Simulation summary

compound; symmetry; system; functional; remark; result
PtPdSi; #119; -; GGA-PBEsol; -; "cell parameter a 4.023 Å; lattice constant c 5.619 Å"
HfTi3N2; #38; -; GGA-PBEsol; -; "cell parameter a 3.065 Å; b-axis lattice constant 6.950 Å; lattice constant c 7.210 Å; crystallographic density Dx 7.570 g/cm^3; average nearest-neighbor distance 2.089 Å; minimum nearest-neighbour distance 2.069 Å"
Au2S; Pn-3m; Cd substituting for Au, 1 in 16; GGA-PBEsol; doubtful: the cells may differ in a second way, such as a distortion that only some of them made, so their differences needn't come from the stated change; "cell parameter a 5.278 Å; mean dopant-site bond length (CN = 2) 2.675 Å; volume change per atom -6.189 %"
SiO2; -; (001) film, about 7 Å thick; GGA-PBE; -; "cell parameter a 5.092 Å; b-axis lattice constant 5.092 Å; average nearest-neighbor distance 1.586 Å; separation of the outermost nuclei along the surface normal 6.262 Å"
MgZnO2; #115; Al substitutional on Zn (AlZn), 1 in every 8 substituted; GGA-PBE; -; "cell parameter a 3.279 Å; lattice constant c 4.560 Å; mean dopant-site bond length (CN = 4) 1.814 Å; volume change per atom 0.079 %"
Sn2S3Se; #156; -1% biaxial strain in the (0001) plane; PBE+D3(BJ); -; "cell parameter a 3.669 Å; lattice constant c 11.79 Å"
GeSi11; #156; In substitutional on Ge (InGe), 1 in every 4 substituted; GGA-PBEsol; -; "cell parameter a 3.849 Å; lattice constant c 19.17 Å; mean dopant-site bond length (CN = 4) 2.511 Å; volume change per atom 0.817 %"
Sn4GeSeTe4; #160; Sb substitutional on Te (SbTe) (site 3 of 4), x_Sb = 8.33%; GGA-PBEsol; -; "cell parameter a 4.304 Å; lattice constant c 53.42 Å; mean dopant-site bond length (CN = 6) 3.030 Å; volume change per atom -1.377 %"